- 5-atom Mg cluster on the Ru(0001) surface, unreacted with the surface: RPBE (remark: the same calculation in r2SCAN+rVV10 missed its lab check) energy change on going from the flat-lying to the heaped or upright form 0.79 eV